Computed values

crystal; system; theory; remark; imaginary vibrational frequency with the remaining glass atoms frozen [cm⁻¹]; r(Si_attacked–O_leaving) [angstrom]; interatomic distance from the attacked Si center to the Cl of the reacting molecule [angstrom]; d(Cl_molecule–H_transferred) [angstrom]; distance between the leaving O and the transferred H [angstrom]
Si4O5N2 (amorphous); reaction Si-O + HCl → Si-Cl + H-O of one molecule with one Si-O bond, at one 1.61 Å bond picked as typical, with the attacked Si bonded to 2 O and 2 N, and the leaving O to 2 Si at an angle of 167° to the bond, at the transition state; r2SCAN+rVV10; "a learned potential made the glass; the highest of 2 saddles; a higher saddle may lie on the way"; 360; 1.85; 2.10; 3.46; 1.22